{"compound": "4H-SiC", "space_group": "P63mc", "system": "C on Si's site next to Ga on Si's site, in its lowest form at each charge", "method": "DFT-r2SCAN", "remark": "not checked against measurements", "lowest eigenvalue of the elastic dipole tensor in charge state -1, with the Fermi level at the VBM (positive for lattice expansion) [eV]": -10.0, "second-largest principal value of the elastic dipole tensor Pij at q = -1 with the Fermi level at the valence band edge (positive sign for expansion) [eV]": -9.2, "largest elastic dipole eigenvalue at charge -1, Fermi energy at the valence-band maximum (positive if the lattice expands) [eV]": -4.1}